{"compound": "Ga5InAs6", "space_group": "P3m1", "method": "GFN1-xTB (tight binding)", "lowest optical phonon frequency at Γ (imaginary shown as negative) [1/cm]": 22.00}
{"compound": "NbMnB2", "space_group": "Amm2", "method": "PET-OMat-S (machine-learned potential)", "lowest optical phonon frequency at Γ (imaginary shown as negative) [1/cm]": 228.2}
{"compound": "In2S3", "space_group": "Cc", "method": "PET-OMat-S (machine-learned potential)", "lowest optical phonon frequency at Γ (imaginary shown as negative) [1/cm]": 41.66}
{"compound": "TiMoRu2", "space_group": "P4/mmm", "method": "PET-OMAD-S (machine-learned potential)", "lowest optical phonon frequency at Γ (imaginary shown as negative) [1/cm]": 137.8}